Task: estimate the r2SCAN result for TaFeCoGa [F-43m].
Answer: magnitude of ms(Fe) with SOC 1.56 μB and magnitude of ms(Co) with SOC 1.25 μB

Q: What does r2SCAN give for FrOsF6 [R-3]?
A: The magnitude of ms(Os) with SOC is 1.37 μB.

Task: estimate the r2SCAN result for Hf3Zr3MnSb2 [P-62m].
Answer: magnitude of ms(Mn) with SOC 2.78 μB

Q: What does r2SCAN+U give for Na5Pu3O12 [P-62m]?
A: The magnitude of ms(Pu) with SOC is 1.51 μB and the total spin moment (SOC included) is 4.68 μB per formula unit.

Task: estimate the r2SCAN+U result for KNpF5 [C2/c].
Answer: magnitude of ms(Np) with SOC 2.41 μB

Q: What does r2SCAN give for V2FePt6 [P-62m]?
A: The magnitude of ms(V) with SOC is 1.07 μB and the magnitude of ms(Fe) with SOC is 3.32 μB.

Q: What does r2SCAN give for Rb3NaIr2O9 [P6_3/mmc]?
A: The magnitude of ms(Ir) with SOC is 0.57 μB.

Task: estimate the r2SCAN result for WNi2Rh6 [C2/m].
Answer: magnitude of ms(Ni) with SOC 0.40 μB and total spin moment (SOC included) 1.31 μB per formula unit

Q: What does r2SCAN+U give for RaLaCoIrO6 [P1]?
A: The magnitude of ms(Co) with SOC is 2.59 μB and the magnitude of ms(Ir) with SOC is 0.69 μB.

Task: estimate the r2SCAN result for RbBa2PtO4 [I4/mmm].
Answer: magnitude of ms(Pt) with SOC 0.25 μB

Q: What does r2SCAN+rVV10 give for CuSb2F12 [P-1]?
A: The magnitude of ms(Cu) with SOC is 0.80 μB.

Task: estimate the r2SCAN+U result for LiNpSn2Cl8 [P-1].
Answer: magnitude of ms(Np) with SOC 3.58 μB and total spin moment (SOC included) 3.88 μB per formula unit

Q: What does r2SCAN give for CrRhIr [I4mm]?
A: The magnitude of ms(Cr) with SOC is 2.53 μB.

Q: What does r2SCAN give for Ti2Ni9Pt [P4/mmm]?
A: The magnitude of ms(Pt) with SOC is 0.15 μB and the total spin moment (SOC included) is 1.29 μB per formula unit.

Task: estimate the r2SCAN+U result for Li4MnVW2O12 [P1].
Answer: magnitude of ms(Mn) with SOC 3.31 μB

Q: What does r2SCAN give for FePd9Au2 [P4/mmm]?
A: The magnitude of ms(Fe) with SOC is 3.60 μB.